First-principles data

Task: estimate the PBEsol ΔSCF on r²SCAN+rVV10 geometries result for a surface Zr atom (bonded to 6 O, and to C of the adsorbate; 0.9 Å below the adsorbate-free surface's top heavy atom) beside intact adsorbed GaEt3 on bare, unpassivated (-111) surface of the monoclinic polymorph of ZrO2 (adsorption density 0.75 nm⁻²) (remark: its lab check passed, but had no case like this; less sure for a transition metal in a compound).
Answer: core-level Zr 3d5/2 binding-energy shift (relative to the substrate's own line) -0.02 eV